- Si [Fd-3m], interstitial Cu at the 30° Shockley partial, Burgers vector 1/6⟨112⟩, line along ⟨110⟩, glide plane (111), core structure: glide set, with its core atoms paired along the line, one defect per 15.4 Å of line: HSE06 on r2SCAN geometries (remark: the same calculation in r2SCAN missed its lab check) defect–dislocation binding energy at E_F = E_V + 0.16 eV, positive for attraction 0.32 eV, defect–dislocation binding energy at E_F = E_V + 1.11 eV, positive for attraction 0.61 eV